When the reaction CF3C2H4SH → C3H4F3S* + H* (by S-H scission, opening one of the surface's Si-O bonds) on amorphous SiO₂ with 4.1 OH/nm² (lateral cell area 1.45 nm², under 10 Pa of gas) is calculated with transition-state theory on HSE06-D3(BJ)//r2SCAN+rVV10 (remark: r2SCAN+rVV10 missed its lab check on sticking probabilities; a lower path may exist; one patch of a glass that a learned potential made; the product can fall back, so it assumes a further step that takes 1 s; the slab has a lower form; with estimated vibrations), the log10 of the net turnover frequency in s⁻¹ at 150 °C, neglecting competing reactions is -10.5, the log10 of the net turnover frequency in s⁻¹ at 250 °C, neglecting competing reactions is -9.8, the log10 of the net turnover frequency in s⁻¹ at 350 °C, neglecting competing reactions is -10.5 and the log10 of the net turnover frequency in s⁻¹ at 450 °C, neglecting competing reactions is -11.0. We ran transition-state theory on r2SCAN+rVV10 on the reaction [C4H10O3Si]H* + HfCp(NMe2)3 → [C4H10O3Si]Hf(C5H5)(NMe2)2* + HNMe2 (HfCp(NMe2)3 = (cyclopentadienyl)tris(dimethylamido)hafnium) at a full inhibitor layer of butyltrihydroxysilane (bound by Si(nBu)(OH)3 + NH2* → SiC4H11O3* + NH3; 3.4 per nm²), less one molecule per cell, on a-Si₃N₄ surface bearing 4.3 NH₂ groups and 4.3 NH groups per nm² (lateral cell area 1.16 nm², under 10 Pa of gas) (remark: not checked against measurements; its edge-sharing tetrahedra may be unusually reactive; one patch of a glass that a learned potential made; the reference layer relaxed to a lower form; the slab has a lower form; with estimated vibrations) and found that its log10 of the net turnover frequency in s⁻¹ at 150 °C, neglecting competing reactions is 4.1, its log10 of the net turnover frequency in s⁻¹ at 250 °C, neglecting competing reactions is 4.1 and its log10 of the net turnover frequency in s⁻¹ at 350 °C, neglecting competing reactions is 4.0. We ran transition-state theory on r2SCAN+rVV10 on the reaction Ru(EtCp)(NC4H4) → Ru(EtCp)* + NC4H4* (Ru(EtCp)(NC4H4) = (ethylcyclopentadienyl)(pyrrolyl)ruthenium) at a full inhibitor layer of (dimethylamino)trimethylsilane (bound by SiMe3(NMe2) → SiC5H14N* + ½ H2; 1.9 per nm²) on bare Ru(0001) (1.57 nm² cell, gas at 10 Pa) (remark: not checked against measurements; from a constrained structure, not a true saddle; the inhibitors move aside, over an unknown barrier; the product can fall back, so it assumes a further step that takes 1 s; the top may be a constrained point on the way into the layer; with estimated vibrations) and found that its log10 of the net turnover frequency in s⁻¹ at 150 °C, neglecting competing reactions is -5.7, its log10 of the net turnover frequency in s⁻¹ at 250 °C, neglecting competing reactions is -7.2 and its log10 of the net turnover frequency in s⁻¹ at 350 °C, neglecting competing reactions is -8.2. When the reaction Hf(NMe2)4 → C8H23HfN4* + H* (by C-H scission; Hf(NMe2)4 = tetrakis(dimethylamido)hafnium) at a full inhibitor layer of pyridine (bound by pyridine → C5H4N* + ½ H2; 4.6 per nm²) on pristine Mo(110) (lateral cell area 1.54 nm², under 10 Pa of gas) is calculated with transition-state theory on rev-vdW-DF2//r2SCAN+rVV10 (remark: not checked against measurements; a product has no bond to the surface, and might desorb; assumes that the H is carried off; with estimated vibrations), the log10 of the net turnover frequency in s⁻¹ at 150 °C, neglecting competing reactions is -24.0, the log10 of the net turnover frequency in s⁻¹ at 250 °C, neglecting competing reactions is -20.6 and the log10 of the net turnover frequency in s⁻¹ at 350 °C, neglecting competing reactions is -18.3. When the reaction C4H12NOSi* + H2O → C4H13NOSi + OH* at a full inhibitor layer of bis(dimethylamino)dimethylsilane (bound by SiMe2(NMe2)2 + H* → SiC4H12N* + C2H7N; 2.0 per nm²) on amorphous TiO₂ with 4.1 OH/nm² (lateral cell area 1.46 nm², under 10 Pa of gas) is calculated with transition-state theory on HSE06-D3(BJ)//r2SCAN+rVV10 (remark: r2SCAN+rVV10 missed its lab check on layers' densities and losses; a higher saddle may lie on the way; one patch of a glass that a learned potential made; the loss may only thin the layer), the log10 of the net turnover frequency in s⁻¹ at 150 °C, neglecting competing reactions is -6.8, the log10 of the net turnover frequency in s⁻¹ at 250 °C, neglecting competing reactions is -5.5, the log10 of the net turnover frequency in s⁻¹ at 350 °C, neglecting competing reactions is -4.6 and the log10 of the net turnover frequency in s⁻¹ at 450 °C, neglecting competing reactions is -3.9. We ran transition-state theory on rev-vdW-DF2//r2SCAN+rVV10 on the reaction HfCl4 → HfCl3* + Cl* at a full inhibitor layer of butanethiol (bound by BuSH + OH* → C4H9S* + H2O; 3.3 per nm²), less one molecule per cell, on amorphous HfO2 with 6.7 OH per nm² (1.19 nm² cell, gas at 10 Pa) (remark: not checked against measurements; one patch of a glass that a learned potential made; the product can fall back, so it assumes a further step that takes 1 s; with estimated vibrations) and found that its log10 of the net turnover frequency in s⁻¹ at 150 °C, neglecting competing reactions is -8.7, its log10 of the net turnover frequency in s⁻¹ at 250 °C, neglecting competing reactions is -7.1 and its log10 of the net turnover frequency in s⁻¹ at 350 °C, neglecting competing reactions is -6.9. When the reaction Ru(dmbd)(CO)3 → Ru(dmbd)(CO)2* + CO* (Ru(dmbd)(CO)3 = tricarbonyl(2,3-dimethylbutadiene)ruthenium) at a full inhibitor layer of acetic acid (bound by AcOH → C2H3O2* + ½ H2; 6.7 per nm²), less one molecule per cell, on pristine Cu(111) (lateral cell area 1.48 nm², under 10 Pa of gas) is calculated with transition-state theory on r2SCAN+rVV10 (remark: not checked against measurements; a higher saddle may lie on the way; a product has no bond to the surface, and might desorb; a surface atom is drawn up, over an unknown barrier; an unconfirmed saddle; the product can fall back, so it assumes a further step that takes 1 s; with estimated vibrations), the log10 of the net turnover frequency in s⁻¹ at 150 °C, neglecting competing reactions is -27.4, the log10 of the net turnover frequency in s⁻¹ at 250 °C, neglecting competing reactions is -23.0 and the log10 of the net turnover frequency in s⁻¹ at 350 °C, neglecting competing reactions is -21.5. When the reaction Cl* + SiHCl3 → H* + SiCl4 on Si(100)-(2×1), with one Cl on each dimer atom (1.18 nm² cell, gas at 10 Pa) is calculated with transition-state theory on r2SCAN+rVV10 (remark: this method missed its lab check on sticking probabilities), the log10 of the net turnover frequency in s⁻¹ at 150 °C, neglecting competing reactions is -20.9, the log10 of the net turnover frequency in s⁻¹ at 250 °C, neglecting competing reactions is -17.0, the log10 of the net turnover frequency in s⁻¹ at 350 °C, neglecting competing reactions is -14.3 and the log10 of the net turnover frequency in s⁻¹ at 450 °C, neglecting competing reactions is -12.3. When the reaction MoCl5 → MoCl4* + Cl* at a full inhibitor layer of butylphosphonic acid (bound by BuPO3H2 + OH* → PC4H10O3* + H2O; 5.4 per nm²) on amorphous Al₂O₃ with 7.2 OH/nm² (lateral cell area 1.11 nm², under 10 Pa of gas) is calculated with transition-state theory on r2SCAN+rVV10 (remark: not checked against measurements; from a constrained structure, not a true saddle; one patch of a glass that a learned potential made; the final products' energy is unknown; the reference layer relaxed to a lower form; the slab has a lower form; with estimated vibrations), the log10 of the net turnover frequency in s⁻¹ at 250 °C, neglecting competing reactions is -91.1, the log10 of the net turnover frequency in s⁻¹ at 400 °C, neglecting competing reactions is -71.3 and the log10 of the net turnover frequency in s⁻¹ at 550 °C, neglecting competing reactions is -58.7. When the reaction HfCl4 → HfCl3* + Cl* at a full inhibitor layer of (dimethylamino)trimethylsilane (bound by SiMe3(NMe2) + H* → SiC3H9* + C2H7N; 3.4 per nm²) on amorphous InGaZnO₄ with 6.9 OH/nm² (lateral cell area 1.16 nm², under 10 Pa of gas) is calculated with transition-state theory on HSE06-D3(BJ)//r2SCAN+rVV10 (remark: not checked against measurements; from a constrained structure, not a true saddle; one patch of a glass that a learned potential made; the product can fall back, so it assumes a further step that takes 1 s; the slab has a lower form; with estimated vibrations), the log10 of the net turnover frequency in s⁻¹ at 150 °C, neglecting competing reactions is -22.2, the log10 of the net turnover frequency in s⁻¹ at 250 °C, neglecting competing reactions is -20.6 and the log10 of the net turnover frequency in s⁻¹ at 350 °C, neglecting competing reactions is -19.5. When the reaction C5H14NSi* + NH3 → SiMe3(NMe2) + NH2* at a full inhibitor layer of (dimethylamino)trimethylsilane (bound by SiMe3(NMe2) → SiC5H14N* + ½ H2; 2.0 per nm²) on pristine W(110) (lateral cell area 1.48 nm², under 10 Pa of gas) is calculated with transition-state theory on r2SCAN+rVV10 (remark: this method missed its lab check on layers' densities and losses; includes a rearrangement of the surface; the loss may only thin the layer), the log10 of the net turnover frequency in s⁻¹ at 150 °C, neglecting competing reactions is -7.5, the log10 of the net turnover frequency in s⁻¹ at 250 °C, neglecting competing reactions is -6.1, the log10 of the net turnover frequency in s⁻¹ at 350 °C, neglecting competing reactions is -5.0 and the log10 of the net turnover frequency in s⁻¹ at 450 °C, neglecting competing reactions is -4.3. When the reaction [C5H9O2]* + Ru(tmm)(CO)3 → [C5H9O2]Ru(tmm)(CO)2* + CO (Ru(tmm)(CO)3 = tricarbonyl(trimethylenemethane)ruthenium) at a full inhibitor layer of pivalic acid (bound by tBuCOOH → C5H9O2* + ½ H2; 3.9 per nm²), less one molecule per cell, on clean (100) surface of TiN (lateral cell area 1.78 nm², under 10 Pa of gas) is calculated with transition-state theory on optB88-vdW//r2SCAN+rVV10 (remark: not checked against measurements; from a constrained structure, not a true saddle; the final products' energy is unknown; with estimated vibrations), the log10 of the net turnover frequency in s⁻¹ at 150 °C, neglecting competing reactions is -64.4, the log10 of the net turnover frequency in s⁻¹ at 250 °C, neglecting competing reactions is -52.5 and the log10 of the net turnover frequency in s⁻¹ at 350 °C, neglecting competing reactions is -44.5. When the reaction Ge2H6 → GeH2(GeH3)* + H* on clean Ge(100)-p(2×2) with buckled dimers (lateral cell area 1.28 nm², under 10 Pa of gas) is calculated with transition-state theory on rev-vdW-DF2//r2SCAN+rVV10 (remark: this method missed its lab check on sticking probabilities; a lower path may exist; the product can fall back, so it assumes a further step that takes 1 s; with estimated vibrations), the log10 of the net turnover frequency in s⁻¹ at 150 °C, neglecting competing reactions is 1.6, the log10 of the net turnover frequency in s⁻¹ at 250 °C, neglecting competing reactions is 1.0, the log10 of the net turnover frequency in s⁻¹ at 350 °C, neglecting competing reactions is -0.9 and the log10 of the net turnover frequency in s⁻¹ at 450 °C, neglecting competing reactions is -2.3. We ran transition-state theory on rev-vdW-DF2//r2SCAN+rVV10 on the reaction Hf(NEtMe)4 → Hf(NEtMe)3* + NEtMe* (with further changes of bonds; Hf(NEtMe)4 = tetrakis(ethylmethylamido)hafnium) on clean C54-TiSi₂(001) (lateral cell area 1.57 nm², under 10 Pa of gas) (remark: this method missed its lab check on sticking probabilities; includes a rearrangement of the surface; its electronic state is in doubt; other bonds change too; the product can fall back, so it assumes a further step that takes 1 s; the saddle may be that of another motion; the slab has a lower form) and found that its log10 of the net turnover frequency in s⁻¹ at 150 °C, neglecting competing reactions is -1.0, its log10 of the net turnover frequency in s⁻¹ at 250 °C, neglecting competing reactions is -0.6, its log10 of the net turnover frequency in s⁻¹ at 350 °C, neglecting competing reactions is -0.4 and its log10 of the net turnover frequency in s⁻¹ at 450 °C, neglecting competing reactions is -0.2.